Simulation summary

Formula	Symmetry	System	Functional	Remark	Result
Cs2NaSbCl6 double perovskite	-	-	r²SCAN+rVV10	-	magnetization M 0.0 μB per atom
K2MgSiO4	Pca21, No. 29	(012) surface, alternate slab termination	r2SCAN	perhaps lowered by a distortion	specific surface energy 0.8 J m⁻²
LiFe7Co16Sn7P	F-43m, No. 216	-	r2SCAN	-	bulk elastic modulus 179 GPa
Rb2Ba3Au18	R-3m, No. 166	-	r²SCAN+rVV10	-	theoretical bandgap energy 0.0 eV
Hf2TiNb4C5	C2/m, No. 12	-	r2SCAN	-	bulk elastic modulus 220 GPa
MoIr2	P21/m, No. 11	-	r2SCAN	-	volumetric mass density 18.35 g/cc; energy relative to competing phases -14 meV per atom; atomization energy per atom 6.99 eV per atom; D(EF) 0.45 per eV per atom
Co3CuGa4	Im-3m	-	r²SCAN+rVV10	-	atomic volume 12 Å3/atom
Ba3Tb2O4(O2)2	Cmce, No. 64	-	r2SCAN	4f moments left out	magnetization M 0.0 μB per atom